DFT results

## diamond(111), with one H on each top C atom, ordered monolayer of the alkyne C20H38 (C-H* + R-C≡CH → C-CH=CHR*, R = octadecyl), 3.65 molecules per nm², 1 per cell
BEEF-vdW on rev-vdW-DF2 geometries results
remark: this kind of calculation missed its lab check; such changes were mostly too negative
change in work function on coating (the step in the vacuum level, with no band bending): -0.45 eV

## unmodified ruthenium (10-10), ordered monolayer of the phosphonic acid C8H19O3P (R-PO(OH)2 → RPO3H* + ½ H2, R = octyl), 4.36 molecules per nm², 1 per cell
BEEF-vdW on rev-vdW-DF2 geometries results
remark: this kind of calculation missed its lab check; such changes were mostly too negative
change in work function on coating: -1.36 eV

## bare ZrN(100), ordered monolayer of the phosphonic acid C4H11O3P (R-PO(OH)2 → RPO3H* + ½ H2, R = butyl), 4.77 molecules per nm², 1 per cell
rev-vdW-DF2 results
remark: this kind of calculation missed its lab check; such changes were mostly too negative
change in work function on coating: 0.18 eV

## pristine Ta-terminated θ-TaN (0001) surface, ordered monolayer of the carboxylic acid C7H6O2 (R-COOH → RCOO* + ½ H2, R = phenyl), 3.84 molecules per nm², 2 per cell
optB88-vdW on rev-vdW-DF2 geometries results
remark: this kind of calculation missed its lab check; such changes were mostly too negative; noisy by about 0.05 eV; a carboxylate has bent over, and binds through its carbon too; a ring has leant over, and binds through its carbons
change in work function on coating: -1.67 eV